{"formula": "ThAu", "sg": "Cmcm", "xc": "r2SCAN", "sizes of spin moments (with spin-orbit coupling, Th) [μB]": 0.16, "net spin moment (with spin-orbit coupling) [μB per formula unit]": 0.44}
{"formula": "Hf3O3N2", "sg": "#8", "case": "antisite O on the N sublattice (O_N), Wyckoff position 2a at (0.16, 0, 0.51), chemical potentials most favourable to the defect", "xc": "r²SCAN with HSE06 band edges", "remark": "further charges may be stable", "formation energy with Fermi level in mid gap [eV]": -0.35}
{"formula": "α-V2O5", "sg": "Pmmn", "case": "Ti on V's site", "xc": "r²SCAN+rVV10 with HSE06 band edges", "transition level below conduction band (+2/+1) [eV]": 1.97}
{"formula": "YRhPtAu", "sg": "#47", "case": "Au-197 Mossbauer data", "xc": "r2SCAN", "quadrupole splitting (Au) [mm/s]": -1.45, "field gradient Vzz (Au) [×10²¹ V/m²]": -13.7, "field gradient's asymmetry (Au)": 0.06}
{"formula": "TlSbO2", "sg": "#15", "xc": "r²SCAN+rVV10", "rms displacement along one axis at 298 K (Tl) [Å]": 0.132, "rms displacement along one axis at 298 K (Sb) [Å]": 0.115, "rms displacement along one axis at 298 K (O) [Å]": 0.131}
{"formula": "MgB2C2", "sg": "#64", "case": "C self-interstitial (C_i)", "xc": "HSE06", "transition level above valence band (+1/0) [eV]": 0.20, "transition level below conduction band (+1/0) [eV]": 1.69, "transition level above valence band (0/-1) [eV]": 0.59, "transition level below conduction band (0/-1) [eV]": 1.31, "transition level above valence band (-1/-2) [eV]": 1.03, "transition level below conduction band (-1/-2) [eV]": 0.86}
{"formula": "CaBi2IrO8", "sg": "#65", "case": "Ir-193 Mossbauer data", "xc": "r2SCAN", "isomer shift against Ir metal (Ir) [mm/s]": 0.08, "quadrupole splitting (Ir) [mm/s]": -2.29, "field gradient Vzz (Ir) [×10²¹ V/m²]": -14.9, "field gradient's asymmetry (Ir)": 0.05}
{"formula": "1L-Cu2WS4/1L-Bi2Se3", "xc": "r²SCAN+rVV10 with HSE06 band edges", "remark": "this method failed a lab check: barrier for holes", "hole barrier from the lower sheet into the upper [eV]": 0.085}
{"formula": "AgIrTe4", "sg": "P2/m", "xc": "r²SCAN+rVV10", "field gradient Vzz (Ir) [×10²¹ V/m²]": 7.94, "field gradient's asymmetry (Ir)": 0.13, "quadrupole coupling size (Ir) [MHz]": 157, "highest NQR line (Ir) [MHz]": 78.6}
{"formula": "1T-tin diselenide", "case": "N substituting for Se (N_Se)", "xc": "r²SCAN+rVV10 with HSE06 band edges", "zero phonon line (hole capture at charge -1) [eV]": 0.78, "relaxation energy (hole capture at charge -1) [eV]": 0.42, "mean phonon energy (hole capture at charge -1) [meV]": 19, "lower bound on the Huang Rhys factor (hole capture at charge -1)": 21.9, "classical barrier to nonradiative capture (hole capture at charge -1) [eV]": 0.07}
{"formula": "FeCo(110)/NbP(001) junction", "xc": "r²SCAN+rVV10", "remark": "the work of separation and contact potential missed their lab checks", "work of separation [J/m²]": 3.20, "contact potential [eV]": 0.47}
{"formula": "orthorhombic BaZn2As2", "xc": "r2SCAN", "hole polaron mass [m_e]": 0.35}
{"formula": "ZrO2", "sg": "Pca21", "case": "Nb on Zr's site", "xc": "r²SCAN with HSE06 band edges", "transition level above valence band (+1/0) [eV]": 4.00, "transition level below conduction band (+1/0) [eV]": 1.49, "transition level above valence band (0/-1) [eV]": 4.36}
{"formula": "Fe3Pd3Pt2", "sg": "Pmmm", "xc": "r²SCAN + spin-orbit coupling", "magnetic anisotropy constant [MJ/m³]": 1.33, "magnetic anisotropy energy [meV per magnetic atom]": 0.31, "magnetic anisotropy field [T]": 2.8, "magnetic hardness parameter": 1.07, "bound on the energy product [kJ/m³]": 289}
{"formula": "Zr3VFe8", "sg": "#160", "xc": "r²SCAN + spin-orbit coupling", "magnetic anisotropy constant [MJ/m³]": 0.52, "magnetic anisotropy energy [meV per magnetic atom]": 0.063, "magnetic anisotropy field [T]": 1.5, "magnetic hardness parameter": 0.92, "bound on the energy product [kJ/m³]": 156}
{"formula": "Ni3Pt4Al", "sg": "#139", "xc": "r²SCAN + spin-orbit coupling", "magnetic anisotropy constant [MJ/m³]": -6.98, "magnetic anisotropy energy [meV per magnetic atom]": -1.6}